Computed values

| formula | space group | system | method | remark | ideal shear strength (first peak of the true stress) [GPa] |
|---|---|---|---|---|---|
| In2O3 | Ia-3 | bixbyite-type structure, in shear on (011) along [11-1], other stresses relaxed | RPBE | the same calculation in r2SCAN missed its lab check; earlier instabilities weren't tested | 9.77 |